{"compound": "tetragonal LaRuSn", "space_group": "P4/nmm", "method": "PET-OMat-S (machine-learned potential)", "shear modulus (Hill average) [GPa]": 26.64, "Young's modulus (Hill average) [GPa]": 70.33, "elastic constant C11 [GPa]": 128.8, "elastic constant C12 [GPa]": 58.55, "elastic constant C13 [GPa]": 34.76, "elastic constant C33 [GPa]": 89.87}